DFT results

YInAl2N4 (yttrium indium aluminum nitride) (I-4) by PBEsol -> computed minimum vertical band gap 2.164 eV
AuH4WNS4 (I-4) by rVV10 -> computed energy gap 1.36 eV
In3Ga2P4As (Imm2), -1.5% biaxial strain in the (001) plane by SevenNet-0 (machine-learned potential) -> volume per atom 24.2 Å³/atom
SrLaYAg intermetallic (P4mm) by HSE06 -> computed energy gap 0.00 eV
Al6SbAs5 (Cm) by HSE06 -> formation enthalpy -0.29 eV/atom
AuF3 (R-3m) by PBEsol -> Γ-point frequency of the computational cell's topmost phonon branch 541.7 cm-1
Hf2Nb2Al3 (P6/mmm), on the lattice of Hf2Zr2Al3 by HSE06 -> computed energy gap 0.00 eV
Sr2MnO3 (strontium manganese oxide) (Immm) by SevenNet-0 (machine-learned potential) -> min. optical phonon freq. at Γ (imag. as negative) 71.27 cm-1
ZrCu2Ni2Ga intermetallic (Imm2) by SOGGA -> DOS near EF (about ±0.4 eV) 0.581 states/eV per atom
BiTeF (P6_3mc) by PBEsol -> low-frequency dielectric constant 32.0
K2MnF2Cl4 (I4/mmm) by MACE-MPA-0 (machine-learned potential) -> Γ-point frequency of the computational cell's topmost phonon branch 598.8 cm-1
TiMoSe4 (titanium molybdenum selenide) (P-6m2) by r²SCAN+rVV10 -> a-axis lattice constant 3.390 Å, unit-cell parameter c 12.91 Å, ρ_calc 5.940 g cm⁻³, average nearest-neighbor distance 2.544 Å